Computed values

Compound, Space group, Method, Plasma frequency [eV], rms electron group velocity at EF [×10⁵ m/s], Bulk resistivity × electron mean free path [×10⁻¹⁶ Ω m²], Lowest free-carrier plasma energy [eV], Maximum plasma energy ħω_p [eV], Best-axis ρλ [×10⁻¹⁶ Ω m²]
LaMgPt4Al2, R-3m, DFT (r2SCAN), 4.81, 6.45, 15.0, 3.62, 5.31, 12.8